Computed values

formula  symmetry  case  method  remark  result
Ta₂NbMo₅  I4/mmm, no. 139  (100) surface, 11.2-Å-thick slab  r2SCAN+SOC  doubtful: it includes the strain energy of another functional's geometry  surface energy γ 2.94 J/m²
ScTeSe₄  C2/m, no. 12  -  DFT-LDA  -  theoretical band gap 0.00 eV
Ga5AlN6  C222  neutral F interstitial, 24-atom cell  GGA-PBEsol  -  largest displacement magnitude among host-lattice atoms 0.133 angstrom
BeCdO₂  I4̄2d, no. 122  (110) surface, 6.5-Å-thick slab  GGA-PBEsol  -  electron affinity χ 4.18 eV
IrRh8  I4/mmm  -  GGA-PBEsol  -  formation energy from the elements -0.01 eV/atom
MnCoPt₂Ni₂  P2/m, no. 10  (001) surface, 12.7-Å-thick slab  HSE  -  theoretical band gap 0.00 eV
Bi₃SbS₂Se₄  Pm, no. 6  -  HSE06+D3(BJ)  -  theoretical band gap 0.44 eV
Ti4CrGe3  I4/mcm  (101) surface, 4.4 Å film  GGA-PBEsol  -  average DOS within approximately ±0.2 eV of the Fermi level 1.171 states/eV per atom
Nb₃TiC₂Ge₂  P3m1, no. 156  vanadium on the Ti site, 1 of 4 replaced  r²SCAN  -  length of lattice vector a 3.201 angstrom; c 12.64 angstrom; ⟨d⟩ from the doped site to its 3 NNs 2.087 angstrom; relative change in volume per atom -0.595 %
MgHf₄S₈  C2/m, no. 12  neutral Mg(Hf) center (site 1 of 2), simulation box of 26 atoms  r²SCAN  -  mean radial shift ⟨Δr⟩ of the defect's first neighbours (negative if inward) 0.014 angstrom; largest displacement magnitude among host-lattice atoms 0.091 angstrom
InAl₂P₃  Cc, no. 9  S(P) center (site 3 of 3), 1 of 24 replaced  r²SCAN  -  length of lattice vector a 6.863 angstrom; unit cell dimension b 11.92 angstrom; c 6.846 angstrom; ⟨d⟩ from the doped site to its 4 NNs 2.530 angstrom; relative change in volume per atom -0.258 %
Mg2La4Ir5RhGa8  I-42m  -  PET-OMAD-S (machine-learned potential)  -  formation energy from the elements -0.63 eV/atom
TiV₅  C2/m, no. 12  (110) surface, 10.9-Å-thick slab  HSE  -  workfunction 3.84 eV
NiAu₅  -  (100) slab, ~13 Å slab cut parallel to the {100} planes of the tetragonal parent structure  GGA-PBEsol  -  length of lattice vector a 2.912 angstrom; unit cell dimension b 7.535 angstrom; average nearest-neighbor distance ⟨d_NN⟩ 2.679 angstrom; z_max − z_min of the atomic positions 11.45 angstrom
Ag₂AlBO₄  I4̄, no. 82  -  r2SCAN+rVV10  -  cell volume per atom 10.8 A^3/atom
Co25Pb2  R-3m  far pair  DFT-LDA  -  average DOS within approximately ±0.4 eV of the Fermi level 1.247 states/eV per atom; spin polarization near E_F -56.62 %; maximum spin magnetic moment on a single atom 1.591 Bohr magnetons
Ir₂O₂F₃  -  (001) slab, about 11 Å thick, orientation given in the ordered crystal's axes, with chlorine in place of the outermost fluorine  GGA-PBEsol  -  average nearest-neighbor distance ⟨d_NN⟩ 1.971 angstrom; z_max − z_min of the atomic positions 11.72 angstrom; nearest-neighbor distance between a substituted site and the rest of the film 2.236 angstrom
SnP2  Pa-3  -  MACE-MPA-0 (machine-learned potential)  -  compression modulus 57 GPa
ordered RhNiAs₀.₅P₀.₅  P4mm, no. 99  -  r²SCAN  -  average DOS within approximately ±0.4 eV of the Fermi level 0.211 states/eV per atom; G_H 80.59 GPa; aggregate Young's modulus Y (VRH) 215.4 GPa; elastic constant C11 288.7 GPa; elastic constant C12 169.1 GPa; elastic constant C13 169.3 GPa
AgZn₂GaS₄  I4̄2m, no. 121  (100) surface, 5.5-Å-thick slab  HSE  -  surface energy γ 0.67 J/m²
Rh₂AgZn₃  P4/mmm, no. 123  -  r²SCAN  -  length of lattice vector a 3.062 angstrom; c 8.959 angstrom; density 10.08 g cm⁻³; average nearest-neighbor distance ⟨d_NN⟩ 2.587 angstrom; shortest interatomic distance d_min 2.542 angstrom
Sc₂Ni₆Si  -  (0001) slab, about 11 Å thick, orientation given in the ordered crystal's axes, with iron in place of the outermost nickel  r²SCAN  -  average DOS within approximately ±0.2 eV of the Fermi level 0.613 states/eV per atom; spin polarization near E_F -24.05 %; maximum spin magnetic moment on a single atom 2.826 Bohr magnetons
PtAg₅  P6̄2m, no. 189  -  PET-OMAD-S (machine-learned potential)  -  formation energy from the elements 0.02 eV/atom
Co3NiSi4  P4/mmm  Fe substituting for Co (site 3 of 3), 16.7% Fe  GGA-PBEsol  -  length of lattice vector a 3.896 angstrom; c 5.555 angstrom; ⟨d⟩ from the doped site to its 8 NNs 2.401 angstrom; relative change in volume per atom 0.164 %